Computed values

According to MS2, TaW2MoP4 (Amm2, #38) has a formation energy per atom of -0.54 eV per atom.
At the DFT-PBE level, AlGa3P3As (Cm, #8) shows a formation energy per atom of -0.48 eV per atom.
At the DFT-PBEsol level, In3GaP4 (R3m, #160) (remark: doubtful: it includes the strain energy of another functional's geometry) shows a formation energy per atom of -0.22 eV per atom.
At the DFT (LDA) level, La2FeHfS6 (Fm-3m, #225) shows a formation energy per atom of -1.61 eV per atom.